DFT results

the study of adsorption in HSE06+D4 (starting from r²SCAN's structures) predicts that SrLaPtAs2 (001) (C2/m) has an adsorption energy of hydrogen from HSE06 with the D4 dispersion correction of 0.24 eV, an adsorption energy of sulfur from HSE06 with the D4 dispersion correction of -1.561 eV and a HSE06-D4 adsorption energy of H relative to that of S of 1.80 eV.
the study of adsorption in HSE06+D4 (starting from r²SCAN's structures) gives Sr12CaAu7 (11-20) (R-3) an adsorption energy of hydrogen from HSE06 with the D4 dispersion correction of -0.44 eV.
the study of adsorption in HSE06+D4 (starting from r²SCAN's structures) predicts that SmNiSb2 (001) (P4/nmm) (remark: on one of two sides that nearly tie) has an adsorption energy of hydrogen from HSE06 with the D4 dispersion correction of -0.18 eV and a HSE06-D4 adsorption energy of H relative to that of Cl of 2.34 eV.
the study of adsorption in HSE06+D4 (starting from r²SCAN's structures) gives the (10-10) surface of Hf9W4Ni (P63/mmc) an adsorption energy of hydrogen from HSE06 with the D4 dispersion correction of -1.33 eV.
the study of adsorption in HSE06+D4 (starting from r²SCAN's structures) gives layered LiNbO2 (0001) (remark: at this coverage) an adsorption energy of hydrogen from HSE06 with the D4 dispersion correction of 1.24 eV.
the study of adsorption in HSE06+D4 (starting from r²SCAN+rVV10's structures) predicts that Hf2N2S (0001) (P-3m1) (remark: at this coverage) has an adsorption energy of hydrogen from HSE06 with the D4 dispersion correction of 0.98 eV.
the study of adsorption in HSE06+D4 (starting from r²SCAN's structures) predicts that Ti6GaGe (0001) (P-6m2) (remark: on one of two sides that nearly tie) has an adsorption energy of hydrogen from HSE06 with the D4 dispersion correction of -1.60 eV.
the study of adsorption in HSE06+D4 (starting from r²SCAN's structures) predicts that Zr3N (0001) (R-3c) has an adsorption energy of hydrogen from HSE06 with the D4 dispersion correction of -1.42 eV.